Nd4B4O11F2 in C2/c by HSE (remark: 4f levels left out) -> calculated band gap 6.88 eV
GaCl2 in Pnna by perturbation theory (r2SCAN) -> optical dielectric constant (AMSET input) 3.4
TiP-type HfAs by r²SCAN -> magnetization M 0.00 Bohr magnetons per atom
HfTi4Bi4 in I4/m, (120) surface by r²SCAN -> work function 4.04 eV
tetragonal ZrRhCu₂ in I4/mmm, (116) surface by r2SCAN+rVV10 -> work function 4.11 eV
PtSnS in Pca21 by r²SCAN -> magnetization M 0.00 Bohr magnetons per atom
trigonal ordered Mg₀.₁₂₅Zn₀.₈₇₅O in P3m1 by a fit to the RPA's screening (on r2SCAN's bands) -> inverse screening length μ 1.37 Å⁻¹
orthorhombic LaCuGe₂ in Cmcm by r²SCAN -> r2SCAN resistivity of a square wire of width 8 nm at 300 K, including any spin-orbit correction 56.5 μΩ-cm, electron transport relaxation time τtr at 300 K (Drude model, r2SCAN, incl. any SOC correction) 10.4 fs, r2SCAN Ziman electron-phonon resistivity at 77 K, SOC-corrected where applicable 6.94 μΩ-cm, r²SCAN intraband plasma frequency with spin-orbit coupling correction, if any 3.59 eV, phonon-limited TCR at 300 K (r2SCAN, including any SOC correction) 0.350 % per K, ρ_max/ρ_min over directions (r2SCAN, SOC-corrected where applicable) 2.46
tetragonal SrTi₂As₂O in P4/mmm by GGA-PBEsol -> formation enthalpy -1.62 eV/atom
ZrVO4 in P2/c by r²SCAN (remark: without LO-TO splitting) -> maximum zone-center phonon frequency (no LO-TO splitting) 781 cm^-1
tetragonal CuCd₂InSe₄ in I4̄2m, (001) surface by r²SCAN -> surface energy γ 0.52 J m-2
Ba5Ta4O15 in P-3m1, (01-13) surface by r²SCAN -> surface energy γ 0.92 J m-2
HgAuTeF in P21/m, (100) surface by r²SCAN (remark: perhaps lowered by a distortion) -> surface energy γ 0.17 J m-2
trirutile Cr₂TeO₆ by r²SCAN -> mass density 5.81 g/cm³, formation energy ΔEcp relative to the most competing phases -77 meV per atom, E_coh 4.81 eV/atom
tetragonal GaSi₂As in I4̄2d by r2SCAN+rVV10 -> phonon thermal conductivity κph in the direction where it is highest, from the Boltzmann equation with r2SCAN at 300 K 80.33 W/(m K), increase in lattice thermal conductivity on isotopic purification at 300 K (dispersion-corrected r2SCAN) 6.94 %
rhombohedral Ti₅Al₂CN₂ in R3̄m by Boltzmann equation in r2SCAN -> off-diagonal fraction κOD/κL at 300 K (BTE, r2SCAN) 0.83 %, mean fractional phonon linewidth ⟨Γ/ω⟩ at T = 300 K from r²SCAN 0.5 %